Task: estimate the rev-vdW-DF2 result for N₂O on PF₃/Rh(111) at a precoverage of 3.0 PF₃/nm² (lateral cell area: 1.01 nm²).
Answer: shortest N-Rh distance (adsorbate N, surface Rh) 1.99 Å, d(N–N) in the adsorbate 1.14 Å and internal N-O bond length of the adsorbate 1.19 Å

Q: What does rev-vdW-DF2//r²SCAN+rVV10 give for the reaction O-H* + O-SiH2I* → (O)2SiH2* + HI (later ligand exchange; following O-H* + SiH2I2 → O-SiH2I* + HI; the grafted Si is bonded to one O of the surface) on amorphous InGaZnO4 with 6.9 OH per nm² (1.16 nm² cell) (remark: r2SCAN+rVV10 missed its lab check on barriers; one patch of a glass that a learned potential made; the forward barrier counts from a state in which a bond has already changed; the saddle may be that of another motion)?
A: The ΔE‡ (largest minimum-to-saddle-point energy rise) is 0.54 eV, the ΔE‡_rev (referenced to an intermediate) is 1.05 eV and the Ea,overall incl. desorption (largest energy increase from any state to a later one) is 0.85 eV.

Task: estimate the HSE result for the oxygen interstitial (O_i) in the vicinity of the bixbyite In₂O₃(001)–amorphous Al₂O₃ interface (depth 2.7 Å in a-Al₂O₃ from interface 2, q = +2: 1 Al, 1 In and 1 O neighbours, q = -2: 2 Al and 2 In neighbours) (remark: one site in one model; one charge is only metastable; includes a wider rearrangement of the stack; the defect moves or rebonds away from this site; not converged with the cell's size; its depth differs with its charge; this method missed its lab check; includes rebonding).
Answer: mass-weighted atomic displacement on charge capture or emission, ΔQ (0/-2) 21.9 amu^½ Å

Q: What does optB88-vdW on rev-vdW-DF2 geometries give for an ordered monolayer of the thiol C10H5F17S (R-SH → RS* + ½ H2, R = 1H,1H,2H,2H-perfluorodecyl) on bare β-Mo₂N-type tetragonal W₂N(001) (molecules packed at 3.64 per nm², 2 to a cell) (remark: not checked against measurements; noisy by about 0.05 eV)?
A: The work function of the bare surface is 4.24 eV.

Q: What does HSE give for oxygen interstitial close to the amorphous Al₂O₃/amorphous InGa₃Zn₂O₈ interface (in a-Al₂O₃ 0.2 Å from interface 1, nearest neighbours 1 Ga + 1 O when q = +1, 2 Ga + 1 Zn when q = -2) (remark: one site in one model; a metastable level; its depth differs with its charge; this method missed its lab check)?
A: The 0/-1 trap level above the valence band edge of amorphous InGa₃Zn₂O₈ is 2.59 eV, the (0/-1) charge transition level below the CBM of amorphous InGa₃Zn₂O₈ is 0.27 eV, the 0/-1 trap level above the valence band edge of amorphous Al₂O₃ is 2.32 eV, the (0/-1) charge transition level below the CBM of amorphous Al₂O₃ is 3.11 eV, the -1/-2 trap level above the valence band edge of amorphous InGa₃Zn₂O₈ is 1.86 eV and the (-1/-2) charge transition level below the CBM of amorphous InGa₃Zn₂O₈ is 1.01 eV.

Task: estimate the r²SCAN with HSE06 band edges result for Be-site Ag in wurtzite BeO (under the most favourable growth conditions for the dopant, Δμ_Ag = 0 eV and Δμ_Be = -4.85 eV relative to the elemental phases) (remark: not converged with the cell's size; the defect may not keep this charge in a larger cell; an unsure finite-size correction; not checked against measurements).
Answer: defect formation energy of the +3 charge state for EF at the valence band edge 2.68 eV

Q: What does r²SCAN+rVV10 give for the reaction Ga(C2H5)3(g) → Ga(C2H5)2* + C2H5* (dissociative adsorption; Ga(C2H5)2 goes to the Sb atom and C2H5 to the In atom) at two bonded surface atoms (bare In and bare Sb) on clean InSb (110) (lateral cell area of 1.80 nm²)?
A: The d_Ga-Sb (new bond, final state) is 2.60 Å and the d_C-In (new bond, final state) is 2.20 Å.

Task: estimate the r²SCAN result for the La–Y complex (La_Al–Y_Al) in alpha-aluminium oxide (R-3c) (in the q = 0 charge state) (remark: such values missed their lab check).
Answer: initial-state shift in O 1s core-electron binding energy (ΔCEBE) from its perfect-crystal value, for a single atom 1.4 Å from the defect center -0.63 eV, initial-state shift in O 1s core-electron binding energy (ΔCEBE) from its perfect-crystal value, for a single atom 1.8 Å from the defect center 0.17 eV, initial-state shift in O 1s core-electron binding energy (ΔCEBE) from its perfect-crystal value, for a single atom 2.1 Å from the defect center -0.04 eV, initial-state shift in O 1s core-electron binding energy (ΔCEBE) from its perfect-crystal value, for a single atom 2.5 Å from the defect center 0.39 eV, initial-state shift in O 1s core-electron binding energy (ΔCEBE) from its perfect-crystal value, for a single atom 2.7 Å from the defect center -0.39 eV and initial-state shift in O 1s core-electron binding energy (ΔCEBE) from its perfect-crystal value, for a single atom 2.8 Å from the defect center -0.27 eV

Task: estimate the r²SCAN+rVV10 result for the etch step Br(g) → Br (on its neighbour Ge), with none of the surface's bonds parted (the first reaction of Br• near the Ge-Ge back bond of (*Ge)GeBr3; once the site has reacted with 2 HBr) on Ge(100)-(2×1):H with one H on each dimer atom (A = 1.28 nm² per surface cell) (remark: its electronic state is in doubt; the etchant has already bound at the start; the saddle may be that of another motion).
Answer: Ge-Br separation at the saddle point (bond formed in the reaction) 3.33 Å and lower-bound estimate of the imaginary harmonic frequency at the transition state 19 cm^-1

Task: estimate the LAK on r²SCAN geometries result for a Ga atom (bonded to 4 O; 3.92 Å from the defect) at interstitial H (charge -1; as H on metal; nearest metals Zn at 1.6 Å, Zn at 1.7 Å, Ga at 3.0 Å, Ga at 3.1 Å and Zn at 3.6 Å) in amorphous 1:1:4 indium-gallium-zinc oxide (remark: such values missed their lab check; a learned potential made the glass; usually not the lowest form at this charge).
Answer: nuclear quadrupole coupling constant C_Q of ⁷¹Ga 12.6 MHz

Q: What does LAK on r²SCAN geometries give for a Zn atom (bonded to 4 O at 1.93 to 2.03 Å) in amorphous 1:3:6 indium-gallium-zinc oxide (pristine, quenched model 6) (remark: such values missed their lab check; a learned potential made the glass)?
A: The ⁶⁷Zn quadrupole coupling constant (C_Q) is 26.9 MHz.

Q: What does r²SCAN+rVV10//rev-vdW-DF2 give for the elementary step WCl₆* → WCl₅* + Cl* on tetragonal WSi₂(112) (Si termination) with N(CH₃)₂ pre-adsorbed at 3.2 per nm² (lateral cell area: 1.24 nm²) (remark: the same calculation in rev-vdW-DF2 missed its lab check on clean surfaces' barriers)?
A: The ΔETS relative to the clean surface (gas-phase reference for both) is 0.22 eV.

Task: estimate the transition-state theory with Eckart tunneling on r²SCAN-D4//ωB97X-D3(BJ) result for the protolysis reaction RuF₅(g) + (CH₃)₃CNH₂(g) → Ru((CH₃)₃CNH)F₄(g) + HF(g) (remark: the same calculation in ωB97M-V missed its lab check on rates; in ωB97M-V at 300 °C it's limited by collisions, so only an upper bound; needs a change of spin, so may be far slower; overstated, as the saddle lies below the reactants).
Answer: log₁₀ of the high-pressure limiting rate coefficient in cm³ molecule⁻¹ s⁻¹ for the quartet channel at 100 °C -9.5, log₁₀ of the high-pressure limiting rate coefficient in cm³ molecule⁻¹ s⁻¹ for the quartet channel at 200 °C -9.5, log₁₀ of the high-pressure limiting rate coefficient in cm³ molecule⁻¹ s⁻¹ for the quartet channel at 300 °C -9.4 and log₁₀ of the high-pressure limiting rate coefficient in cm³ molecule⁻¹ s⁻¹ for the quartet channel at 400 °C -9.4

Q: What does PBEsol on rescaled r²SCAN geometries give for B trapped at a vacancy of N in orthorhombic molybdenum mononitride (Pnma) (B with 6 Mo neighbors, incl. vacancy formation, μ_B from α-B, μ_N from elemental N) (remark: not checked against measurements; the defect's cell may have distorted, which slightly raises its energy)?
A: The solution energy E_sol excluding zero-point energy is 1.41 eV.

Q: What does r²SCAN on HSE06 geometries give for the F–Ge complex (F_O–Ge_La) in hexagonal lanthanum(III) oxide (charge +1, spin 1/2, on the O site with 6 La at a mean 2.73 Å, about Cs symmetry, nucleus: Ge with 4 O at 1.88 to 1.93 Å, part of the defect and with the most spin) (remark: this charge is never the stable one)?
A: The germanium-73 quadrupole coupling constant (QCC) is 24.5 MHz and the spin density integrated over the atom's Voronoi cell is 0.420 electrons.

Q: What does r²SCAN on HSE06 geometries give for Sr on Ga's site in wurtzite GaN (P63mc) (charge 0, spin 1/2, about Cs symmetry, nucleus: Ga with 4 N at 1.92 to 1.96 Å, 1.96 Å from the atom with the most spin, mean of 2 alike) (remark: the isotropic part lacks core polarization; in a test radical the isotropic part was over 25% off the all-electron value)?
A: The isotropic hyperfine parameter a(⁶⁹Ga) is -78.9 MHz and the anisotropic part (A∥ − a_iso)/2 of the ⁶⁹Ga hyperfine interaction is -1.80 MHz.

Task: estimate the RPBE on rescaled r²SCAN geometries result for a free-standing 0.96 nm diameter [110] nanowire of cubic ruthenium monosilicide (Pm-3m) (24 atoms/cell, cell formula Ru₁₂Si₁₂, 300 K, I ∥ wire axis) (remark: not checked against measurements).
Answer: Sharvin conductance 6.95 G₀, area-normalized ballistic conductance 0.731 ×10¹⁵ S/m², ballistic conductance per area normalized to the bulk value 1.66 and σ/σ_bulk (same constant τ) 0.882

Task: estimate the GGA-PBEsol result for the band of the bend of OH bonded to Al (mixed with the torsion of OH2 bonded to Al; Al-O stretch of OH bonded to Al; the lower in wavenumber of 2 such; 5 modes per cell) on AlN(0001), with OH on three in four of the top Al atoms and H2O on the rest (1.0 nm² cell) (remark: the slab has an unscreened polarization field).
Answer: intensity-weighted ⟨ν̃_harm⟩ 817 cm^-1

Q: What does DD-PBE0 on HSE06 geometries give for the B–Ga complex (B_Ga–Ga_As) in gallium monoarsenide (charge -1, spin 1/2, about Cs symmetry, nucleus: As with 4 Ga at 2.45 to 2.51 Å, 3.95 Å from the atom with the most spin, mean of 2 alike) (remark: the isotropic part lacks core polarization)?
A: The Fermi contact hyperfine constant of ⁷⁵As is 88.8 MHz and the b(⁷⁵As) (anisotropic hf term, A∥ = a + 2b) is 26.5 MHz.

Q: What does PBEsol on r²SCAN geometries give for vacancy-mediated migration of Zr in trigonal ditantalum carbide (P-3m1) (substituting for Ta, as a complex with a vacant Ta site) (remark: not checked against measurements; activation energies built on it missed their lab check)?
A: The barrier to migration parallel to the (001) plane is 3.55 eV, the upper bound on the migration barrier for three-dimensional diffusion is 5.98 eV and the highest transition-state energy among the impurity hops, referenced to the ground-state impurity–vacancy complex is 3.52 eV.

Q: What does PBEsol ΔSCF on r²SCAN+rVV10 geometries give for a surface O atom (bonded to 3 Zn, and to In of the adsorbate; level with the adsorbate-free surface's top heavy atom) beside the adsorbed product of the step O-H* + InCp → O-In* + CpH on hydroxyl-terminated wurtzite ZnO(0001) with bridging OH at a surface density of 5.6 nm⁻² (0.92 nm⁻² coverage) (remark: its lab check passed, but had no case like this; the slab has an unscreened polarization field; the slab's own field lowers the top's lines by roughly 0.2 eV against the substrate's; the product may have lower forms)?
A: The O 1s binding energy (referenced to the vacuum level of the adsorbate-free surface, calibrated to one measured line) is 532.74 eV and the O 1s binding energy shift relative to the substrate peak is -0.79 eV.

Task: estimate the PBEsol on r²SCAN+rVV10 geometries result for a ferroelectric o-phase (Pca21) Hf₀.₅Zr₀.₅O₂ (001) layer between two grounded W (110) contacts (8 cation planes thick, ordered alloy, bcc W strained to fit the film, abrupt single-domain model, polarization counted from cubic fluorite, with Hf in place of all the outermost cations at its top interface, at the top electrode) (remark: the same calculation in r2SCAN+rVV10 missed its lab check; includes any change in the interface's bonding).
Answer: electron barrier change ΔΦn upon polarization switching (away from the electrode minus toward it) -0.46 eV

Task: estimate the DD-PBE0 on r²SCAN geometries result for an Ga atom inserted into amorphous WO₃ (+3 charge state, Fermi level at the middle of the gap, averaged over supercells using the most stable site in each) (remark: not checked against measurements; a learned potential made the glass; the glass settled further in some cells).
Answer: formation energy with μ_Ga set to the energy of an isolated Ga atom -9.11 eV

Task: estimate the rev-vdW-DF2 result for the band of the C-H stretch of CH2 bonded to C and Ir (the lower in wavenumber of 2 such; one mode per cell) at the reacting site after the step ZnEt* → Zn* + Et* (earlier: ZnEt2 dissociates at its bond to Et) on bare Ir(111) (1.0 nm² cell) (remark: such values missed their lab check in r2SCAN+rVV10; the product may have lower forms).
Answer: harmonic vibrational wavenumber ν̃ 2856 cm^-1

Task: estimate the PBEsol on r²SCAN geometries result for one impact of a neutral 50 eV Ar atom on bare TiN(100) slab (incident at 55° from the normal, on a line that passes 1.89 Å from N at the top and 1.72 Å from Ti 0.2 Å below the top, slab at 0 K, at the moment of the greatest force on the projectile) (remark: not checked against measurements; one trajectory, not a mean).
Answer: P.E. w.r.t. the resting slab and a non-interacting projectile 14.34 eV

Q: What does HSE give for the B–Mg complex (B_Si–Mg_Si) in beta-trisilicon tetranitride (lowest formation energy configuration for each q) (remark: the pair may not be bound; the supercell may bias an open shell's anisotropy; not checked against measurements)?
A: The CTL (-2/-3) referenced to the valence band edge, cell volume changed hydrostatically by -1.5% is 2.657 eV, the CTL (-2/-3) referenced to the valence band edge, cell volume changed hydrostatically by +1.5% is 2.613 eV, the (-2/-3) charge transition level above the VBM at -2% biaxial strain in the (001) plane is 2.614 eV, the defect level E(-2/-3) − Ev in the most stable orientation, uniaxially stressed along [100] to -1% strain is 2.642 eV and the defect level E(-2/-3) − Ev in the most stable orientation, uniaxially stressed along [100] to +1% strain is 2.636 eV.

Task: estimate the r²SCAN result for In diffusion in bulk hcp Ru (remark: this method missed its lab check).
Answer: energy penalty for substitutional occupancy by In relative to its most stable state there 0.00 eV and substitutional indium–ruthenium vacancy pair energy relative to the most stable indium state there 2.29 eV

Q: What does HSE06 ΔSCF give for an N atom (bonded to 1 H at 1.00 Å and 2 Si at 1.67 to 1.73 Å; bonded to the added H; 3.9 Å into the amorphous Si3N4 from the interface at the N face (000-1) of Al0.25Ga0.75N) at interstitial H (charge +1; 4.7 Å into the amorphous Si3N4 from the interface at the N face (000-1) of Al0.25Ga0.75N) in a stack of slab of Al₀.₂₅Ga₀.₇₅N with Si₃N₄-covered polar faces (remark: atoms' shifts narrowly missed their lab check; one small model of the interface; includes this model's interface dipole)?
A: The ΔEB(N 1s) with respect to the mean EB inside the Al₀.₂₅Ga₀.₇₅N without the defect is 0.40 eV.

Q: What does RPBE//r²SCAN+rVV10 give for the reaction In(dmae)3* → In vacancy + In(dmae)3(g) (dmae = 2-dimethylaminoethoxide) at a top In atom (originally bonded to 3 O and 3 F) on fluorine-terminated bixbyite-type In₂O₃(111) with a F surface density of 3.4 nm⁻² (A = 1.78 nm² per surface cell) (remark: not checked against measurements; a state may be metastable; crowded by its periodic images)?
A: The desorption energy of the volatile etch product is 1.60 eV.

Q: What does DD-PBE0 on HSE06 geometries give for Mg on Zr's site next to N on O's site in monoclinic ZrO2 (P21/c) (charge +2, spin 1/2, on the O site with 3 Zr at a mean 2.09 Å, about C1 symmetry, nucleus: Mg with 4 O at 1.94 to 2.03 Å and 1 N at 2.03 Å, part of the defect, 2.03 Å from the atom with the most spin) (remark: the isotropic part lacks core polarization)?
A: The ²⁵Mg isotropic hyperfine coupling constant is -11.8 MHz and the anisotropic ²⁵Mg hyperfine coupling constant b (A∥ = a + 2b) is -1.47 MHz.

Task: estimate the LC-ωPBE-D3(BJ)/SMD//B3LYP-D4 result for the aqueous cleavage of the Si-N bond of Si(OSi(OH)3)(OH)2-NHSiH3 (a cluster model of nitride with silica on it) by HF with HCl (3 more waters included explicitly, 1 mol dm⁻³ etchant with its components already associated, proceeds associatively) (remark: this method missed its lab check; the change with temperature is unreliable; ωB97M-V's Si-N barriers are far below those from measured etch rates).
Answer: lg(k/s⁻¹) per bond from Eyring theory at 80 °C and c(preassociated etchant) = 1 mol/L 8.5

Q: What does r²SCAN+rVV10 give for the reaction Se-Se + H2 → Se-H + H-Se of one molecule with one Se-Se bond in non-crystalline GeSe₂ (at one 2.31 Å bond picked for a low transition state and for a low product, with the attacked Se bonded to 1 Se and 1 Ge, and the leaving Se to 1 Se and 1 Ge at an angle of 100° to the bond, with the molecule beside it, before it reacts) (remark: a learned potential made the glass)?
A: The Se(attacked)–Se(leaving) distance is 2.31 Å, the Se(attacked)–H(attacking, from the molecule) distance is 4.59 Å, the internuclear distance r between the attacking and transferred H atoms of the molecule is 0.75 Å and the Se(leaving)–H(transferred) distance is 4.87 Å.